First-principles data

Calculations on AlBNAs [P-6m2, #187] with r2SCAN+D3(BJ) yield a V/N of 17 Å³ per atom.

With GGA-PBEsol, we obtain for NiZrGe half-Heusler a mass per unit volume of 7.494 g/cm3, a mean nearest-neighbour (NN) spacing of 2.521 Å, a lattice parameter a of 5.821 Å and an avg. NN distance at the Zr site (4 neighbors) of 2.521 Å.

Calculations on the neodymium palladium silicide NdPd2Si2 [I4/mmm, #139] ((001)-plane biaxial strain: +2.4%) with GGA-PBEsol yield a direction-averaged in-plane stress σip (positive for tension) of 3.175 GPa.

With GGA-PBEsol, we obtain for Ge4TiSnO8 [P2/m, #10] an avg. NN distance at the Ti site (6 neighbors) of 1.981 Å.

With revPBE, we obtain for a free-standing 2D crystal of moly disulfide (MoS2) (uniaxial Δa/a0 = +1.5%, with a the shortest lattice vector) a ΔE vs. the undeformed cell of 2.290 meV atom⁻¹ and a uniaxial stress (tension positive) of 1.697 N/m.

Calculations on stannous sulfide (SnS) [P4/nmm, #129] with rev-vdW-DF2 (remark: without LO-TO splitting) yield a highest optical phonon frequency at Γ of 196 cm-1.

With GGA-PBEsol, we obtain for ZrGe3Si2N8 [C2, #5] ((001)-plane biaxial strain: +3%) a V/N of 12 Å³ per atom.

With PET-MAD-S 1.6 (machine-learned potential), we obtain for ordered Hf0.25Zr0.5Ti0.25N [Pmm2, #25] ((001)-plane biaxial strain: -1%) a V/N of 11 Å³ per atom.